Computed values

Task: estimate the r²SCAN+rVV10 result for orthorhombic C8H12N2NiO4S (space group Pmc2_1).
Answer: effective electron mass in the b direction 13 mₑ, electron effective mass along c 16 mₑ and a-axis electron effective mass 25 mₑ

Task: estimate the DFT (r2SCAN) result for monoclinic Y2W4Zn3C3 (space group C2/c).
Answer: enthalpy of formation -0.25 eV atom⁻¹

Task: estimate the r²SCAN+rVV10 result for monoclinic C10H14O2 (space group Cc).
Answer: electron effective mass along c 4.6 mₑ

Q: What does r²SCAN+SOC give for LiAc(SO4)2 (space group P-3m1)?
A: The spin-orbit-induced spin splitting in the valence band is 0.00 meV, the spin-splitting parameter α of the valence band is 0.00 eV Å, the SOC-induced conduction-band spin splitting is 0.00 meV and the spin-splitting coefficient α for conduction electrons is 0.00 eV Å.

Q: What does r²SCAN+rVV10 give for monoclinic Tl2AgNpCl8 (space group P2/m)?
A: The net magnetic moment μ is 0.00 μB/atom.

Task: estimate the r²SCAN+U result for monoclinic MgMn4Ta4Nb4O24 (space group P2).
Answer: energy above the convex hull 64 meV/atom, D_calc 6.57 g/cm3 and ΔEf with SOC -2.847 eV atom⁻¹

Q: What does DFT (r2SCAN) give for Na3Ce2NpS6 (space group C2/m)?
A: The CBM effective mass is 1.00 mₑ.

Task: estimate the DFT (r2SCAN) result for NaY2AgS4 (space group Imma).
Answer: electron density-of-states effective mass 0.75 mₑ, effective DOS Nc (T = 300 K) 1.6e+19 per cm³, energy offset of the second conduction band from the first 0.02 eV, hole effective mass 0.71 mₑ, hole DOS effective mass 1.5 mₑ and Nv at 300 K 4.7e+19 per cm³

Task: estimate the r²SCAN+U+rVV10 shifted to the HSE06 gap result for TiGeO3 (space group R-3).
Answer: long-wavelength refractive index 2.32, electronic dielectric constant 5.37, real part of the complex refractive index at 589 nm 2.53, birefringence in the long-wavelength limit 0.170, Δn(589 nm) 0.236 and lowest photon energy with direct absorption coefficient α_dir ≥ 1 μm⁻¹ 2.32 eV

Task: estimate the r²SCAN+U result for rhombohedral K4Ac3PuO8 (space group R-3m).
Answer: energy separation between the spin-up and spin-down valence band maxima 2.08 eV and energy separation between the spin-up and spin-down conduction band minima 0.10 eV

Q: What does DFT (r2SCAN) give for tetragonal LaAu5In (space group P4/nmm)?
A: The reflectivity at 450 nm is 53 %, the reflectivity at 550 nm is 60 %, the reflectivity at 633 nm is 63 % and the reflectivity at 650 nm is 62 %.

Task: estimate the r²SCAN+rVV10 shifted to the HSE06 gap result for Cu3P4S3I3 (space group Pnma).
Answer: theoretical absorption onset relative to the band gap 0.35 eV, lowest photon energy with direct absorption coefficient α_dir ≥ 10 μm⁻¹ 3.44 eV, direct absorption coefficient at 589 nm 0.00 per μm and theoretical maximum power conversion efficiency of a 0.5 μm thick solar cell from direct absorption 6.6 %

Task: estimate the DFT (r2SCAN) result for orthorhombic CsNa2LiH4 (space group Cmcm).
Answer: a-axis electron effective mass 0.52 mₑ, electron effective mass along c 1.1 mₑ and effective electron mass in the b direction 9.8 mₑ

Q: What does DFT (r2SCAN) give for tetragonal Sr2RhCu3Sb4 (space group P-4m2)?
A: The N_4d(EF) of Sr in states/(eV·Sr atom) is 0.28, the N_4d(EF) of Rh in states/(eV·Rh atom) is 0.81, the N_3d(EF) of Cu in states/(eV·Cu atom) is 0.097, the N_5s(EF) of Sb in states/(eV·Sb atom) is 0.040 and the N_5p(EF) of Sb in states/(eV·Sb atom) is 0.36.

Task: estimate the DFT (r2SCAN) result for orthorhombic TiFeAl (space group Pnma).
Answer: magnetisation μ0M 0.26 T and Fermi-level spin polarization -39 %

Task: estimate the DFT (r2SCAN) result for tetragonal Pd7GaAs2Te2 (space group I4/mmm).
Answer: Te 5p orbital occupancy per atom 4.1 and Te 5p-band center vs. EF (occupied states) -3.41 eV

Task: estimate the DFT (r2SCAN) result for monoclinic La2AgZn2 (space group C2/m).
Answer: CIE L* 83, CIE a* -1, color parameter b* 7 and C* 7

Task: estimate the DFT (r2SCAN) result for hexagonal SrPd4In6 (space group P-6m2).
Answer: Pd–In nearest-neighbor distance 2.73 angstrom and Sr–In nearest-neighbor distance 3.45 angstrom

Task: estimate the r²SCAN+rVV10 result for C6H8Be2F6N4 (space group C2/c).
Answer: CBM effective mass 5.30 mₑ

Task: estimate the r²SCAN+rVV10 result for orthorhombic K2PbCl4 (space group Pbam).
Answer: ΔE(VB1–VB2) 0.32 eV

Task: estimate the r²SCAN+rVV10 result for monoclinic Mn2PaSe6 (space group C2/m).
Answer: (ρλ)_max (worst transport axis) 106 ×10⁻¹⁶ Ω m² and spin polarisation of the current 100 %

Q: What does r²SCAN+rVV10 give for InCrSe3 (space group Pnma)?
A: The centroid of the occupied Se 4p PDOS (E_VBM = 0) is -2.39 eV.

Q: What does hybrid DFT (HSE06) give for PrAsTe (space group Pnma) (remark: 4f levels left out)?
A: The theoretical Eg (direct) is 0.48 eV, the theoretical Eg^SOC is 0.40 eV and the theoretical SOC-corrected minimum direct gap is 0.44 eV.

Q: What does DFT (r2SCAN) give for rhombohedral Cr2(CN2)3 (space group R-3c)?
A: The mean net atomic charge of Cr from Bader analysis is 1.78 e, the mean net atomic charge of C from Bader analysis is 1.82 e and the mean net atomic charge of N from Bader analysis is -1.50 e.